DFT results

## tetragonal LaMn2Si2 in I4/mmm, #139, (001) facet
RPBE results
energy of nitrogen adsorption with the revised Perdew–Burke–Ernzerhof (RPBE) functional: -1.04 eV

## Ta solute in Cu under −0.8 GPa at T = 410 °C
LDA results
remark: positive pressure is hydrostatic tension
relaxation volume per solute atom: 8.17 Å3
frequency prefactor: 4.21 THz
activation energy of diffusion of the solute: 2.03 eV
log10 of the solute diffusion coefficient in cm²/s: -17.03

## SiO2(0.4 nm)/HfO2(2.15 nm)/NbC heterostructure having 1 Al and 2 Zr in its capping plane, 3 atom(s) missing from its oxygen plane, 4 missing from its contact plane and 2 N incorporated in its second plane
PBEsol interface line-up with HSE06 oxide band edges results
effective workfunction: 4.82 eV

## tetragonal CsSc5AlTe2 in P4/mmm, #123, (001) facet
PBE results
surface energy: 0.19 J/m²

## tetragonal BaIrGa in P4/nmm, #129
r2SCAN results
volume per atom: 24.8 A^3/atom

## tetragonal copper iron sulfide in I-42d, #122
r²SCAN+rVV10 results
E_form: -0.53 eV/atom
experiment: formation enthalpy = -190.4 kJ/mol (tetragonal, 298 K)

## cubic ZrPtGe in F-43m, #216
QSGW results
calculated electronic band gap: 1.42 eV

## calcite (calcium carbonate)
HSE06 results
calculated electronic band gap: 7.13 eV

## Co2PbP2 in I4/mmm
r2SCAN results
remark: the magnetic order is undecided
net magnetic moment μ: 0.00 μ_B/atom

## antiperovskite YPd3B, (211) facet
r²SCAN+rVV10 results
surface energy: 1.68 J/m²

## tetragonal NdRhGe3 in I4mm, #107, (100) facet
learned potential, on a structure that it relaxed and DFT didn't results
adsorption energy of atomic hydrogen with the structure optimized and evaluated by a machine-learning potential: -0.08 eV
E_ads(CH3) from MLIP relaxation: 0.64 eV
ΔE_H* − ΔE_CH3* (ML potential, structure optimized with the same potential): -0.72 eV

## Ag2PbO2 in C2/c
HSE06 results
calculated min. direct gap: 2.65 eV